In₈AlGaP₆Sb₄ (No. 5) | vdW-DF3-opt2 (remark: doubtful: it includes the strain energy of another functional's geometry) | energy of mixing from In4GaP3Sb2 and In4AlP3Sb2 in the Imm2 structure 0.509 meV/atom